DFT results

When Zr8N5 (100) in P-4m2 is calculated with r2SCAN meta-GGA, the surface formation energy is 1.66 J/m^2.
When the (11-1) face of rubidium diselenite (Rb2Se2O5) in P1 is calculated with r2SCAN meta-GGA, the surface formation energy is 0.17 J/m^2.